Computed values

1. cubic BaCaAuSb [F-43m]: r²SCAN and r²SCAN+rVV10 (remark: signs depend on the cell's orientation) electrons' part of the Pockels coefficient (r41) 1.44 pm/V
2. chalcopyrite BeSnAs2 [I-42d]: r2SCAN (remark: signs depend on the cell's orientation) electrons' part of the Pockels coefficient (r63) -1.34 pm/V, electrons' part of the Pockels coefficient (r41) -1.43 pm/V
3. tetragonal Ag<sub>2</sub>MgSnS<sub>4</sub> [I-4]: r2SCAN (remark: signs depend on the cell's orientation) electrons' part of the Pockels coefficient (r63) -1.39 pm/V, electrons' part of the Pockels coefficient (r41) -1.43 pm/V, electrons' part of the Pockels coefficient (r51) 0.21 pm/V, electrons' part of the Pockels coefficient (r13) 0.20 pm/V
4. half-Heusler LiMgBi: r²SCAN and r²SCAN+rVV10 (remark: signs depend on the cell's orientation) electrons' part of the Pockels coefficient (r41) 3.27 pm/V
5. cristobalite-type boron phosphate [I-4]: r2SCAN (remark: signs depend on the cell's orientation) electrons' part of the Pockels coefficient (r63) -0.54 pm/V, electrons' part of the Pockels coefficient (r41) -0.54 pm/V, electrons' part of the Pockels coefficient (r13) -0.05 pm/V, electrons' part of the Pockels coefficient (r51) -0.05 pm/V
6. Na4Ga3Si3O12Cl [P-43n]: r2SCAN (remark: signs depend on the cell's orientation) electrons' part of the Pockels coefficient (r41) -0.56 pm/V
7. monoclinic Ta<sub>3</sub>SBr<sub>7</sub> [Cm]: r²SCAN and r²SCAN+rVV10 (remark: signs depend on the cell's orientation) electrons' part of the Pockels coefficient (r33) -13.3 pm/V, electrons' part of the Pockels coefficient (r51) 1.76 pm/V, electrons' part of the Pockels coefficient (r13) 1.18 pm/V, electrons' part of the Pockels coefficient (r31) 1.24 pm/V, electrons' part of the Pockels coefficient (r11) 1.00 pm/V, electrons' part of the Pockels coefficient (r42) -0.06 pm/V
8. monoclinic Bi<sub>10</sub>Mo<sub>3</sub>O<sub>24</sub> [C2]: r2SCAN (remark: signs depend on the cell's orientation) electrons' part of the Pockels coefficient (r22) 0.00 pm/V, electrons' part of the Pockels coefficient (r43) -0.30 pm/V, electrons' part of the Pockels coefficient (r12) 0.01 pm/V, electrons' part of the Pockels coefficient (r63) 0.07 pm/V, electrons' part of the Pockels coefficient (r61) 0.01 pm/V, electrons' part of the Pockels coefficient (r52) 0.07 pm/V
9. rhombohedral LiSr<sub>3</sub>Be<sub>3</sub>(BO<sub>3</sub>)<sub>3</sub>F<sub>4</sub> [R3m]: r2SCAN (remark: signs depend on the cell's orientation) electrons' part of the Pockels coefficient (r33) -0.33 pm/V, electrons' part of the Pockels coefficient (r22) -0.69 pm/V, electrons' part of the Pockels coefficient (r13) 0.02 pm/V, electrons' part of the Pockels coefficient (r51) 0.02 pm/V
10. LaSiO3F [P-62c]: r2SCAN (remark: signs depend on the cell's orientation) electrons' part of the Pockels coefficient (r11) -0.50 pm/V
11. monoclinic Rb<sub>2</sub>Bi<sub>2</sub>(SeO<sub>3</sub>)<sub>3</sub>F<sub>2</sub> [Cm]: r2SCAN (remark: signs depend on the cell's orientation) electrons' part of the Pockels coefficient (r62) -0.66 pm/V, electrons' part of the Pockels coefficient (r42) 0.46 pm/V, electrons' part of the Pockels coefficient (r23) 0.42 pm/V, electrons' part of the Pockels coefficient (r21) -0.57 pm/V, electrons' part of the Pockels coefficient (r53) -0.51 pm/V, electrons' part of the Pockels coefficient (r31) -0.54 pm/V
12. orthorhombic Ho<sub>3</sub>GaO<sub>6</sub> [Cmc2<sub>1</sub>]: r2SCAN (remark: signs depend on the cell's orientation) electrons' part of the Pockels coefficient (r33) 0.43 pm/V, electrons' part of the Pockels coefficient (r23) -0.21 pm/V, electrons' part of the Pockels coefficient (r51) -0.26 pm/V, electrons' part of the Pockels coefficient (r13) -0.27 pm/V, electrons' part of the Pockels coefficient (r42) -0.20 pm/V
13. orthorhombic Rb<sub>2</sub>S<sub>3</sub> (rubidium trisulfide) [Cmc2<sub>1</sub>]: r²SCAN and r²SCAN+rVV10 (remark: signs depend on the cell's orientation) electrons' part of the Pockels coefficient (r33) 11.3 pm/V, electrons' part of the Pockels coefficient (r51) 7.38 pm/V, electrons' part of the Pockels coefficient (r13) 5.99 pm/V, electrons' part of the Pockels coefficient (r42) 1.27 pm/V, electrons' part of the Pockels coefficient (r23) 1.42 pm/V
14. cubic Zn<sub>4</sub>B<sub>6</sub>O<sub>12</sub>S [I-43m]: r2SCAN (remark: signs depend on the cell's orientation) electrons' part of the Pockels coefficient (r41) -0.31 pm/V
15. hexagonal La<sub>3</sub>CuGeS<sub>7</sub> [P6<sub>3</sub>]: r2SCAN (remark: signs depend on the cell's orientation) electrons' part of the Pockels coefficient (r33) 0.32 pm/V, electrons' part of the Pockels coefficient (r51) -0.51 pm/V, electrons' part of the Pockels coefficient (r13) -0.49 pm/V, electrons' part of the Pockels coefficient (r41) 0.00 pm/V
16. monoclinic Ru<sub>2</sub>AsP<sub>3</sub> [Pm]: r2SCAN (remark: signs depend on the cell's orientation) electrons' part of the Pockels coefficient (r11) -0.83 pm/V, electrons' part of the Pockels coefficient (r21) -0.27 pm/V, electrons' part of the Pockels coefficient (r33) -0.27 pm/V, electrons' part of the Pockels coefficient (r31) -0.07 pm/V, electrons' part of the Pockels coefficient (r62) -0.22 pm/V, electrons' part of the Pockels coefficient (r13) -0.09 pm/V
17. orthorhombic Pb<sub>3</sub>ZrTi<sub>2</sub>O<sub>9</sub> [Pmm2]: r2SCAN (remark: signs depend on the cell's orientation) electrons' part of the Pockels coefficient (r51) -1.81 pm/V, electrons' part of the Pockels coefficient (r42) -1.64 pm/V, electrons' part of the Pockels coefficient (r13) -1.72 pm/V, electrons' part of the Pockels coefficient (r23) -1.55 pm/V, electrons' part of the Pockels coefficient (r33) 0.14 pm/V
18. Ag3PSe4 [Pmn21]: r2SCAN (remark: signs depend on the cell's orientation) electrons' part of the Pockels coefficient (r33) 0.61 pm/V, electrons' part of the Pockels coefficient (r23) -1.25 pm/V, electrons' part of the Pockels coefficient (r13) -0.50 pm/V, electrons' part of the Pockels coefficient (r51) -0.50 pm/V, electrons' part of the Pockels coefficient (r42) -1.22 pm/V
19. InAlP2Se8 [P222]: r²SCAN and r²SCAN+rVV10 (remark: signs depend on the cell's orientation) electrons' part of the Pockels coefficient (r41) -1.69 pm/V, electrons' part of the Pockels coefficient (r52) -1.68 pm/V, electrons' part of the Pockels coefficient (r63) -1.60 pm/V
20. SrAg2SnS4 [I222]: r2SCAN (remark: signs depend on the cell's orientation) electrons' part of the Pockels coefficient (r52) -0.58 pm/V, electrons' part of the Pockels coefficient (r41) -0.61 pm/V, electrons' part of the Pockels coefficient (r63) -0.49 pm/V
21. triclinic SeF [P1]: r²SCAN and r²SCAN+rVV10 (remark: signs depend on the cell's orientation) electrons' part of the Pockels coefficient (r33) -3.58 pm/V, electrons' part of the Pockels coefficient (r51) -3.01 pm/V, electrons' part of the Pockels coefficient (r21) 5.51 pm/V, electrons' part of the Pockels coefficient (r13) -1.59 pm/V, electrons' part of the Pockels coefficient (r62) 2.99 pm/V, electrons' part of the Pockels coefficient (r61) 3.12 pm/V
22. GeO [P212121]: r2SCAN (remark: signs depend on the cell's orientation) electrons' part of the Pockels coefficient (r41) -0.14 pm/V, electrons' part of the Pockels coefficient (r52) -0.18 pm/V, electrons' part of the Pockels coefficient (r63) -0.15 pm/V
23. Mo2Se3S [P3m1]: r²SCAN and r²SCAN+rVV10 (remark: signs depend on the cell's orientation) electrons' part of the Pockels coefficient (r33) 2.30 pm/V, electrons' part of the Pockels coefficient (r22) 0.08 pm/V, electrons' part of the Pockels coefficient (r51) 0.05 pm/V, electrons' part of the Pockels coefficient (r13) 0.02 pm/V
24. tetragonal ScIn(PO<sub>4</sub>)<sub>2</sub> [I-4m2]: r2SCAN (remark: signs depend on the cell's orientation) electrons' part of the Pockels coefficient (r51) -0.47 pm/V, electrons' part of the Pockels coefficient (r13) -0.53 pm/V